Calculated properties

According to r2SCAN+rVV10, P63/mmc InGaO3(11-20) on I4/mmm Rb2HgO2(001) has a work of separation of 0.917 J/m², a shortest distance across of 2.23 Å and an interface dipole of 3.41 eV.
According to r2SCAN+rVV10, tetragonal CaO2(001) deposited on tetragonal K2PtCl4(001) has a work of separation of 0.231 J/m², a shortest distance across of 2.59 Å and an interface dipole of 1.41 eV.
At the r2SCAN+rVV10 level, cubic TiW(111) [bcc (111)] deposited on rhombohedral Sr3P2O8(0001) (remark: this method failed a lab check: work of separation) shows a work of separation of 1.28 J/m².
According to r2SCAN+rVV10, fcc Cu(111) deposited on trigonal Pr2O2Se(0001) (remark: this method failed a lab check: work of separation) has a work of separation of 1.13 J/m².